Computed values

formula  symmetry  experiment  method  result
antiferroelectric NaCN  Pmmn  NaCN (Fm-3m): formation enthalpy -0.302 eV/atom (298 K)  DFT (r2SCAN)  ΔH<sub>f</sub> -0.29 eV/atom
Hf<sub>2</sub>Se  P6<sub>3</sub>/mmc  -  DFT (r2SCAN)  calculated density 11.56 g/cm^3; energy above the lowest-energy combination of other phases -43 meV/atom; cohesive energy of the solid 6.02 eV/atom; density of states at the Fermi energy 0.35 per eV per atom
BiAsO<sub>3</sub>  P2<sub>1</sub>/m  -  DFT (PBE)  ΔH<sub>f</sub> -1.20 eV/atom
CuReO<sub>4</sub>  P2/c  -  DFT (r2SCAN)  net magnetic moment μ 0.00 μB/atom